Computed values

r2SCAN on HSE06 geometries gives a Mn_Ti center in tetragonal SrTiO3 (charge -1, spin 2, about C1 symmetry, nucleus: O with 1 Ti at 1.83 Å, 1 Mn at 2.09 Å and 4 Sr at 2.65 to 2.82 Å, 2.09 Å from the atom with the most spin, mean of 2 alike) (remark: some of the distortion may be the host's own) an electric quadrupole interaction constant eQV_zz/h of O-17 of -0.48 MHz and a site spin magnetisation (Voronoi-cell integration) of 0.064 electrons. HISS gives an O vacancy near the interface of HfO2/SiO2 on Si(001) (model 2) (second SiO2/HfO2 interface (3), 1.6 Å into the amorphous SiO2, mixed site with 1 Hf and 2 Si bonds) (remark: one site in one model; one charge is only metastable; the same calculation in HSE06 missed its lab check) a +1/0 CTL with respect to the VBM of Si of -1.58 eV. r²SCAN predicts that an O atom (bonded to 3 In and 1 Ga; 3.50 Å from the defect) at interstitial H (charge -1; as a hydroxyl; nearest metals Zn at 2.6 Å, In at 2.7 Å, Ga at 2.8 Å, In at 2.9 Å and In at 2.9 Å) in amorphous 5:1:6 indium-gallium-zinc oxide (remark: such values missed their lab check; a learned potential made the glass; it may ionize in a larger cell; metals trap two of the electrons, and in HSE06 such forms are almost never as stable as charge +1) has a C_Q (e²qQ/h) of ¹⁷O of 3.57 MHz and an electric-field-gradient (EFG) asymmetry η of 0.63. r²SCAN gives interfacial Ge in the Rh(111)/Si3N4(0001) coincidence interface (beta polymorph of Si3N4) (one impurity atom per 1.56 nm², near-coincidence match of 25:3 surface cells, in-plane rotation 30°, misfit accommodated by straining Si3N4 2% and 2%) (remark: not checked against measurements; an idealized interface, with no sites tried inside the Si3N4; the host has moments that may be an artifact; the fracture surfaces are metastable; includes a transfer of charge that parted faces wouldn't have) an E_seg,FS (solute, bulk Rh substitutional site to Si3N4 fracture surface, negative if bound) of 0.81 eV. HSE predicts that an O vacancy with added S near the HfO2/Si(001) interface (0.3 Å inside the amorphous HfO2 layer from interface 1, the top (001) Si face) (remark: one site in one model; not checked against measurements) has an energy gain on capture of a free S atom (positive if bound) without change of the charge state +1 of 5.18 eV. r2SCAN+rVV10 with HSE06 band edges gives a Ge_As center in Al2SbAs (P-4m2) (chemically ordered alloy, elemental reservoirs (Δμ_i = 0 for all species)) (remark: not checked against measurements) a defect formation energy E^f for a mid-gap Fermi level of 1.53 eV and a ground-state defect charge for E_F − E_V = E_g/2 of -1 e. GGA-PBEsol predicts that a single adsorbed nickel atom on (111)-oriented platinum strained 3% in biaxial tension has a shortest distance to an Pt atom at the transition state of the lowest-barrier hop of 2.32 Å, an elevation above the unadsorbed surface's outermost atom at the activated state of the easiest hop of 1.59 Å, a Bader charge in the transition state (TS) of the easiest hop of 0.34 e and an abs(μ_spin) on the adatom (Hirshfeld, easiest-hop saddle) of 0.73 μB. ωB97M-V/C-PCM//B3LYP-D4 gives Si-H bond scission in Si(SiH3)F2-H by OH⁻ and N(CH3)4⁺ in aqueous solution (model of silicon) (1 M pre-complexed etchant, +3 explicit H2O, associative route) (remark: this method missed its lab check; in ωB97M-V/SMD it lies below a neighboring minimum, so is no barrier from that side) a relative free energy of TS3 (2 H transfers, 25 °C, isolated reactants = 0) of -8.4 kJ mol⁻¹. PBEsol on r2SCAN geometries predicts that dissolved Os in NiAl (Pm-3m) (rich limits set by the pure elements or spontaneous vacancies, ignoring other compounds) (remark: the same calculation in r2SCAN missed its lab check) has an activation energy for Ni-vacancy-mediated diffusion at equilibrium under Ni-rich conditions, referenced to the most stable site of 4.81 eV and an Al-rich equilibrium activation enthalpy of diffusion via V_Ni, with its most stable site as the zero of energy of 3.69 eV. ωB97X-D3(BJ) predicts that gaseous NiCl(NO) (remark: spin-contaminated) has a total dipole moment of 3.34 D. ωB97M-V/SMD//B3LYP-D4 gives the intermediate in the aqueous cleavage of the Si-O bond of Si(OH)3-OH by F⁻ (6 further explicit waters, etchant at 1 mol/L, associative path; at this point: adduct) a Si-O WBO (bond to leaving group) of 0.58, an intrinsic atomic orbital partial charge on the central silicon atom of 1.91 e, an intrinsic atomic orbital (IAO) charge of the departing oxygen of -0.92 e and a Wiberg bond index of the newly formed Si–F bond of 0.47. r2SCAN ΔSCF on r2SCAN+rVV10 geometries gives a surface Hf atom (bonded to 6 O, and to N of the adsorbate; 0.8 Å below the adsorbate-free surface's top heavy atom; one of 2 alike) beside intact adsorbed Ta(NMe2)5 on pristine (-111) facet of m-HfO2 (adsorption density 0.76 nm⁻²) (remark: its lab check passed, but had no case like this; partly dissociated, with a bond stretched by over 18%; its calibration, in a metal, may not carry over; less sure for a transition metal in a compound) an E_B(Hf 4f7/2) (adsorbate-free surface E_vac = 0, calibrated to one experimental line) of 21.45 eV. HSE gives a Co_In center in c-In2O3 (6-fold O-coordinated In site, mean distance 2.18 Å, total magnetic moment 4 μB for q = 0 and 3 μB for q = -1) (remark: such energies were too low in their lab check) a vertical photoionization energy for electron emission from charge state -1 of 1.42 eV. r²SCAN predicts that the (Al_Hf–Ga_Hf) defect complex in HfZrO4 (Pc) (polar o-phase, (001) planes stacked Hf/Zr/Hf/Zr, q = -2) has a Bader charge on a single O atom at 2.9 Å from the defect centre, the higher of 2 distinct values there of -1.33 e, a net atomic charge from Bader analysis for one O atom 3.3 Å from the center of the defect of -1.32 e, a net atomic charge from Bader analysis for one Zr atom 3.3 Å from the center of the defect of 2.67 e, a net atomic charge from Bader analysis for one O atom 3.5 Å from the center of the defect of -1.32 e, a Bader charge of one O atom 3.7 Å from the defect center (lower value of the 2 types at that distance) of -1.43 e and a Bader charge on a single O atom at 3.7 Å from the defect centre, the higher of 2 distinct values there of -1.26 e. r2SCAN+rVV10//rev-vdW-DF2 gives the loss of one H atom from adsorbed HCOOH to the Mo(110) surface, leaving HCOO* and H*, at a PF3 precoverage of 3.6 per nm² (surface cell area 1.12 nm²) (remark: not checked against measurements) a surface reaction energy ΔE, each adsorbate in its own cell of -1.12 eV. r²SCAN predicts that an O atom (bonded to 1 Ga and 2 Zn; to 1 In, 1 Ga and 2 Zn without the defect; 2.96 Å from the defect) at interstitial H (charge -1; as a hydroxyl; nearest metals Ga at 2.4 Å, Zn at 2.6 Å, In at 3.0 Å, Ga at 3.1 Å and Ga at 3.5 Å) in amorphous 1:2:1 indium-gallium-zinc oxide (remark: not checked against measurements; a learned potential made the glass; it may ionize in a larger cell; metals trap two of the electrons, and in HSE06 such forms are almost never as stable as charge +1; without the cell's charged background, about 0.2 eV higher per unit of positive charge; with the core hole its sign may differ) has an initial-state O 1s core-level shift (CLS) from the mean O binding energy in the defect-free film of -0.84 eV and an initial-state oxygen 1s core-electron binding energy minus that of the same atom without the defect of -0.94 eV.